First-principles data

Crystal	System	Functional	Remark	Result
a-InGaZnO (In:Ga:Zn = 1:4:1)	O atom (bonded to 1 In and 2 Ga; 3.31 Å from the defect) at an O vacancy holding one H (charge +1; as H on metal; the missing O was bonded to 1 In, 1 Ga and 2 Zn; nearest metals Zn at 1.9 Å, Zn at 1.9 Å, In at 2.2 Å, Ga at 2.5 Å and Ga at 3.6 Å)	HSE06 on r2SCAN geometries	such values missed their lab check; a learned potential made the glass	quadrupole coupling C_Q of ¹⁷O 5.30 MHz
a-InGaZnO (In:Ga:Zn = 10:1:1)	O atom (bonded to 4 In at 2.09 to 2.28 Å), defect-free, melt-quenched sample 7	LAK on r2SCAN geometries	such values missed their lab check; a learned potential made the glass	quadrupole coupling C_Q of ¹⁷O 2.19 MHz
amorphous In-Ga-O with In:Ga = 2:1	O atom (bonded to 2 In and 1 Ga at 1.87 to 2.23 Å), defect-free, melt-quenched sample 7	r2SCAN with semicore states	such values missed their lab check; a learned potential made the glass	quadrupole coupling C_Q of ¹⁷O 4.70 MHz
amorphous In-Zn-O with In:Zn = 2:1	O atom (bonded to 3 In and 1 Zn; 3.36 Å from the defect) at interstitial H (charge +1; as a hydroxyl; nearest metals Zn at 2.5 Å, In at 2.6 Å, In at 2.6 Å, Zn at 2.7 Å and In at 2.8 Å)	HSE06 on r2SCAN geometries	such values missed their lab check; a learned potential made the glass	quadrupole coupling C_Q of ¹⁷O -1.81 MHz
amorphous In-Ga-Zn oxide (In:Ga:Zn = 2:1:3)	O atom (bonded to 1 In, 2 Ga and 1 Zn; 3.05 Å from the defect) at an O vacancy (charge 0; the missing O was bonded to 3 In; nearest metals In at 1.9 Å, In at 2.0 Å, In at 2.6 Å, Ga at 2.7 Å and Ga at 3.2 Å)	r2SCAN	such values missed their lab check; a learned potential made the glass	quadrupole coupling C_Q of ¹⁷O -2.09 MHz; field-gradient asymmetry η 0.49
a-InGaZnO (In:Ga:Zn = 3:1:1)	O atom (bonded to 2 In and 1 Zn; 3.89 Å from the defect) at an O vacancy holding two H (charge +2; as one H on metal and a hydroxyl; the missing O was bonded to 3 In and 1 Zn; nearest metals In at 2.1 Å, In at 2.2 Å, Zn at 2.7 Å, In at 2.7 Å and Zn at 2.9 Å)	r2SCAN	such values missed their lab check; a learned potential made the glass	quadrupole coupling C_Q of ¹⁷O 5.94 MHz; field-gradient asymmetry η 0.13
amorphous InGaZnO4 quenched at 3 K/ps	O atom (bonded to 1 In, 1 Ga and 2 Zn; 3.61 Å from the defect) at an O vacancy holding one H (charge -1; as H on metal; the missing O was bonded to 3 Ga; nearest metals Ga at 1.7 Å, Ga at 2.0 Å, Ga at 2.2 Å, Ga at 3.0 Å and Zn at 3.3 Å)	HSE06 on r2SCAN geometries	such values missed their lab check; a learned potential made the glass; metals trap two of the electrons, and in HSE06 such forms are almost never as stable as charge +1	quadrupole coupling C_Q of ¹⁷O -2.61 MHz
amorphous In-Ga-O with In:Ga = 1:5	O atom (bonded to 4 Ga; 2.56 Å from the defect) at interstitial H (charge +1; as a hydroxyl; nearest metals Ga at 2.3 Å, Ga at 2.5 Å, Ga at 2.5 Å, Ga at 2.7 Å and Ga at 3.2 Å)	LAK on r2SCAN geometries	such values missed their lab check; a learned potential made the glass	quadrupole coupling C_Q of ¹⁷O -2.97 MHz
a-InGaZnO (In:Ga:Zn = 3:1:2)	O atom (bonded to 2 In and 1 Ga; 3.15 Å from the defect) at two interstitial H from a split H2 (charge 0; as one H on metal and a hydroxyl; the metals nearest to either H are Zn at 1.6 Å, Zn at 1.9 Å, Ga at 2.3 Å, Zn at 2.5 Å and In at 2.7 Å)	LAK on r2SCAN geometries	such values missed their lab check; a learned potential made the glass; includes a lasting rearrangement of the glass	quadrupole coupling C_Q of ¹⁷O 3.46 MHz
amorphous In-Ga-Zn oxide (In:Ga:Zn = 5:1:6)	O atom (bonded to 2 In and 2 Zn; 3.10 Å from the defect) at interstitial H (charge -1; as H on metal; nearest metals Zn at 1.7 Å, In at 1.9 Å, Zn at 2.2 Å, Zn at 3.3 Å and In at 3.5 Å)	HSE06 on r2SCAN geometries	such values missed their lab check; a learned potential made the glass; usually not the lowest form at this charge; the sign means little, as η is near 1	quadrupole coupling C_Q of ¹⁷O -3.04 MHz
amorphous Ga-Zn oxide (Ga:Zn = 1:2)	O atom (bonded to 1 Ga and 3 Zn; 3.49 Å from the defect) at interstitial H (charge +1; as a hydroxyl; nearest metals Zn at 2.4 Å, Zn at 2.5 Å, Zn at 2.6 Å, Zn at 3.2 Å and Zn at 3.2 Å)	HSE06 on r2SCAN geometries	such values missed their lab check; a learned potential made the glass	quadrupole coupling C_Q of ¹⁷O 3.16 MHz
a-InGaZnO (In:Ga:Zn = 3:2:1)	O atom (bonded to 3 In and 1 Ga; 3.22 Å from the defect) at interstitial H (charge +1; as a hydroxyl; nearest metals In at 2.6 Å, In at 2.7 Å, In at 2.7 Å, Ga at 2.8 Å and In at 3.0 Å)	r2SCAN	such values missed their lab check; a learned potential made the glass	quadrupole coupling C_Q of ¹⁷O -2.34 MHz; field-gradient asymmetry η 0.58
a-InGaZnO (In:Ga:Zn = 1:3:6)	O atom (bonded to 2 Ga and 1 Zn; 3.76 Å from the defect) at interstitial H (charge -1; as a hydroxyl; nearest metals Zn at 2.4 Å, Ga at 2.4 Å, Zn at 2.5 Å, Zn at 2.6 Å and Ga at 2.6 Å)	HSE06 on r2SCAN geometries	such values missed their lab check; a learned potential made the glass; metals trap two of the electrons, and in HSE06 such forms are almost never as stable as charge +1; includes a lasting rearrangement of the glass	quadrupole coupling C_Q of ¹⁷O 6.26 MHz
a-InGaZnO (In:Ga:Zn = 2:3:1)	O atom (bonded to 2 In, 1 Ga and 1 Zn at 1.98 to 2.15 Å), defect-free, melt-quenched sample 7	LAK on r2SCAN geometries	such values missed their lab check; a learned potential made the glass	quadrupole coupling C_Q of ¹⁷O -1.70 MHz
amorphous Ga-Zn-O with Ga:Zn = 5:1	O atom (bonded to 3 Ga; 3.66 Å from the defect) at interstitial H (charge -1; as a hydroxyl; nearest metals Ga at 2.3 Å, Ga at 2.6 Å, Ga at 2.7 Å, Zn at 3.0 Å and Ga at 3.2 Å)	r2SCAN	such values missed their lab check; a learned potential made the glass; metals trap two of the electrons; includes a lasting rearrangement of the glass	quadrupole coupling C_Q of ¹⁷O 5.25 MHz; field-gradient asymmetry η 0.67
amorphous Ga-Zn-O with Ga:Zn = 2:1	O atom (neighbours Ga at 1.93 Å (which has 4 O), Ga at 2.01 Å (4 O), Zn at 2.10 Å (4 O), Zn at 2.12 Å (4 O); 2.54 Å from the defect) at an O vacancy (charge +2; the missing O was bonded to 2 Ga and 1 Zn; nearest metals Ga at 2.0 Å, Ga at 2.4 Å, Zn at 2.9 Å, Ga at 3.0 Å and Zn at 3.7 Å)	HSE06 on r2SCAN geometries	such values missed their lab check; a learned potential made the glass; includes a lasting rearrangement of the glass	quadrupole coupling C_Q of ¹⁷O 2.48 MHz; field-gradient asymmetry η 0.39